Formula & Symmetry & System & Functional & Theoretical band gap [eV] \\
\hline
TiWNbCo9 & No. 99 & - & r2SCAN & 0.00 \\
Pb5Ge2Si5 & P3m1 & at 2 GPa & LDA & 0.00 \\
Al6N5P & No. 8 & - & HSE06 & 1.61 \\
ordered Al0.5Ga0.5As & No. 1 & - & revTPSS & 1.16 \\